Calculated properties

BeFr2Se2 (C2/m) | r²SCAN+rVV10 | average Bader volume per Fr atom: 47.5 Å³ | average Bader volume per Be atom: 3.0 Å³ | average Bader volume per Se atom: 48.1 Å³
InZnRh2 (Fm-3m) | r²SCAN | real relative permittivity (n² − k²) at 633 nm: 1.2 | Im(ε) at 633 nm: 20